With r2SCAN meta-GGA, we obtain for tantalum segregated at the Cu(111)∥Ru(0001) coincidence interface (most stable site, one solute atom per 0.72 nm², matched at 13:12 surface cells, rotated by 16.1°, Ru strained by -2.7% and -2.7%) (remark: an idealized interface, with no sites tried inside the Ru) a shortest Ta-Ru distance from the solute of 2.49 Å, a shortest Ta-Cu distance from the solute of 2.53 Å, a Bader charge of the Ta solute of 1.24 e and a Voronoi volume of the Ta solute of 13.0 Å³.

Calculations on a 5-layer stack of BN in Ab Bc Ca Bc Cb stacking (sites lettered from the bottom, anions in capitals) with HSE06 on r²SCAN+rVV10 geometries (remark: not checked against measurements) yield a conduction band minimum relative to the vacuum above (at M) of -1.002 eV, a share of the conduction band minimum on layer 1 from the bottom of 7 %, a share of the conduction band minimum on layer 2 from the bottom of 19 %, a share of the conduction band minimum on layer 3 from the bottom of 47 %, a share of the conduction band minimum on layer 4 from the bottom of 21 % and a share of the conduction band minimum on layer 5 from the bottom of 6 %.

With LAK + Boltzmann transport with a constant mean free path, we obtain for Sc3NiSi3 in C2/m (r2SCAN structure, axes b < a < c) (remark: the same calculation in r2SCAN missed its lab check) an ordinary weak-field Hall coefficient at 295 K (negative if electron-like) (averaged over directions) of 3.95 ×10⁻¹⁰ m³/C.

With HSE06 hybrid DFT, we obtain for a near-interfacial (V_O + H) defect in the a-Al2O3/bixbyite In2O3(001) heterostructure (1.9 Å into the amorphous Al2O3 from interface 1) (remark: one site in one model; shallow levels aren't counted; the passivant doesn't stay bonded at the defect; includes a wider rearrangement of the stack; its depth differs with its charge) a stable charge across the gap of bixbyite In2O3 of 3 e.

Calculations on the reaction B-O + HF → B-F + H-O of one molecule with one B-O bond in BSG oxide with a 4:15 B-to-Si atomic ratio (simulation cell Si30B8O72) (at one 1.36 Å bond picked as typical, with the attacked B bonded to 3 O, and the leaving O to 1 B and 1 Si at an angle of 125° to the bond) with PBE0-D3(BJ) on r²SCAN+rVV10 geometries (remark: the glass is a bond-switching model) yield a theoretical gap of the cell at Γ (before the molecule comes) of 8.24 eV and a theoretical gap of the cell at Γ (with the molecule beside it, before it reacts) of 8.26 eV.

Calculations on the reaction Mo(CO)6 → Mo(CO)5* + CO at a full inhibitor layer of butyltrihydroxysilane (bound by Si(nBu)(OH)3 + OH* → SiC4H11O3* + H2O; 3.6 per nm²), less one molecule per cell, on amorphous Al2O3 with 7.2 OH per 100 Å² of surface (1.11 nm² cell, gas at 10 Pa) with transition-state theory on r²SCAN+rVV10 (remark: not checked against measurements; one patch of a glass that a learned potential made; the slab has a lower form; with estimated vibrations) yield a log10 of the prefactor of the reaction from the adsorbed state in s⁻¹ (250 °C) of 12.6 and a log10 of the rate constant of the reaction from the adsorbed state in s⁻¹ (250 °C) of -10.6.

With harmonic transition-state theory on rev-vdW-DF2, we obtain for MoO(NH2)* decomposition to MoO(NH)* + H* over Mo/N-terminated β-Mo2N(001) (remark: this method missed its lab check on barriers; the program warned about an electronic state) a log10 of the forward rate constant in s⁻¹ (200 °C) of 2.6, a log10 of the forward rate constant in s⁻¹ (300 °C) of 4.5, a log10 of the forward rate constant in s⁻¹ (400 °C) of 5.8 and a log10 of the backward rate constant in s⁻¹ (300 °C, per site at unit coverages) of 2.5.

Calculations on the etch step F2(g) → F (on a further Si) + F (on the site's own Si), with the surface's Si-Si (the named bond) and Si-Si parted (the first reaction of F2 near the Si-Si back bond of (*Si)2SiF2; once the site has reacted with 1 HF) on (111) surface of silicon with one H atop every top-layer Si atom (1.15 nm² cell) with r²SCAN+rVV10 (remark: not checked against measurements) yield an adsorption energy before reaction (negative if bound) of -0.11 eV and a reaction energy (from the separated reactants to the product) of -6.14 eV.

Calculations on the reaction [C4H7O2]* + Ru(tmm)(CO)3 → [C4H7O2]Ru(tmm)(CO)2* + CO (Ru(tmm)(CO)3 = tricarbonyl(trimethylenemethane)ruthenium) at a full inhibitor layer of butanoic acid (bound by nPrCOOH + NH2* → C4H7O2* + NH3; 4.3 per nm²), less one molecule per cell, on amorphous Si3N4 surface with 4.3 NH2 nm⁻² and 4.3 NH nm⁻² (1.16 nm² cell, gas at 10 Pa) with transition-state theory on r²SCAN+rVV10 (remark: not checked against measurements; an unconfirmed saddle; its edge-sharing tetrahedra may be unusually reactive; one patch of a glass that a learned potential made; the slab has a lower form; with estimated vibrations) yield a Arrhenius activation energy of the reaction from the adsorbed state (250 °C) of 2.16 eV, a log10 of the prefactor of the reaction from the adsorbed state in s⁻¹ (250 °C) of 13.5, a log10 of the rate constant of the reaction from the adsorbed state in s⁻¹ (250 °C) of -7.3, a log10 of the reverse rate constant in s⁻¹ (250 °C) of 9.5 and a log10 of the reaction probability per collision (250 °C) of -20.2.

With r2SCAN meta-GGA, we obtain for an O atom (bonded to 1 In and 3 Zn; 3.66 Å from the defect) at an O vacancy (charge 0; the missing O was bonded to 4 Zn; nearest metals Zn at 1.7 Å, Zn at 1.8 Å, Zn at 2.0 Å, Zn at 2.1 Å and Zn at 2.8 Å) in a-InGaZnO (In:Ga:Zn = 1:1:4) (remark: such values missed their lab check; a learned potential made the glass; the sign means little, as η is near 1) a quadrupole coupling C_Q of ¹⁷O of -1.85 MHz and a field-gradient asymmetry η of 0.92.

Calculations on the aqueous cleavage of the Al-N bond of Al(OH)2(H2O)-NHAl(OH)2(H2O) (a cluster model of AlN) by NH2OH (by its O) (3 further explicit waters, etchant at 1 mol/L, a path on which the metal first binds the new group) with ωB97M-V/C-PCM//B3LYP-D4 (remark: this method missed its lab check; the metal has fewer neighbors than in many solids, so may react far more easily than its film; the metal may hold too few waters; ωB97M-V's barriers on metals are below measured ones; forms with a further bridge, which can be much lower, were left out) yield a Gibbs energy barrier at 25 °C (largest rise from the reactants or any minimum reached first) of 54.1 kJ/mol and a log10 of the Eyring rate per bond in s⁻¹ (25 °C, 1 mol/L of etchant) of 3.3.

With r2SCAN meta-GGA, we obtain for LaPdSb2 in P4/nmm (r2SCAN structure) (remark: without dispersion, so weakly bound layers or chains may lie too far apart) a product ρλ of resistivity and mean free path (constant mean free path, along a) of 13.3 ×10⁻¹⁶ Ω m², a product ρλ of resistivity and mean free path (constant mean free path, along c) of 62.1 ×10⁻¹⁶ Ω m² and a product ρλ of resistivity and mean free path (constant mean free path, from the conductivity's mean over directions) of 18.1 ×10⁻¹⁶ Ω m².

Calculations on surface-bound CCHCHC on silicon-terminated C54-TiSi2(111) with r²SCAN+rVV10//rev-vdW-DF2 (remark: the same calculation in rev-vdW-DF2 missed its lab check; the surface itself rearranges) yield a formation energy (against CH4(g) and H2(g)) of 5.89 eV.

With optB88-vdW//rev-vdW-DF2, we obtain for H2_ad on the NiAl(110) facet terminated by both Al and Ni and already bearing CH3 at a surface density of 8.5 nm⁻² (0.94 nm² cell) (remark: the same calculation in rev-vdW-DF2 missed its lab check on clean surfaces) an adsorption energy (negative if bound) of -0.07 eV and a change in adsorption energy from the clean surface (positive if weaker) of -0.02 eV.

With LAK on r²SCAN geometries, we obtain for an O atom (bonded to 2 In and 2 Ga; 2.68 Å from the defect) at interstitial H (charge -1; as H on metal; nearest metals Ga at 1.8 Å, In at 1.9 Å, In at 2.7 Å, Ga at 2.9 Å and Ga at 3.4 Å) in amorphous In-Ga oxide (In:Ga = 1:2) (remark: such values missed their lab check; a learned potential made the glass; usually not the lowest form at this charge) a quadrupole coupling C_Q of ¹⁷O of -2.05 MHz.

With r2SCAN meta-GGA, we obtain for an O atom (bonded to 2 Ga and 1 Zn; 2.50 Å from the defect) at an O vacancy holding two H (charge 0; as two H on metals; the missing O was bonded to 2 Ga and 1 Zn; nearest metals Ga at 1.9 Å, Ga at 2.0 Å, Zn at 2.2 Å, Ga at 3.1 Å and Ga at 3.2 Å) in a-InGaZnO (In:Ga:Zn = 1:3:2) (remark: not checked against measurements; a learned potential made the glass; with the core hole its sign may differ) an initial-state O 1s binding-energy shift (relative to its element's mean in the defect-free film) of 0.42 eV and an initial-state O 1s binding-energy shift (relative to the same atom without the defect) of -0.03 eV.